Computed values

crystal  case  functional  remark  result
β-Si3N4(0001) with surface group densities of 6.0 nm⁻² for NH2 and 6.0 nm⁻² for NH  etch step (*N)Si(OH)3 + H2O(g) + H2O(g) → *NH + H2O(g) + Si(OH)4(g) (H2O breaking the last Si-N back bond, with a second H2O as the proton's relay; once the site has reacted with 2 H2O), 1.50 nm² surface cell  rev-vdW-DF2//r²SCAN+rVV10  r2SCAN+rVV10 missed its lab check on barriers  forward barrier from the adsorbed state 1.79 eV; E(TS) − E(separated reactants) 0.58 eV; transition-state energy relative to the adsorbed products 2.03 eV
cubic zinc telluride  Zn vacancy defect, net magnetization 0 μB (q = 0), 1 μB (q = -1)  HISS + one-dimensional multiphonon theory with HSE06 coupling  the spin is unsure; one vibration describes it poorly; from an extrapolated curve; other routes probably dominate; such values missed their lab check badly, and real capture can be far faster  direct multiphonon hole capture cross-section at 300 K, charge state -1 2e-16 cm²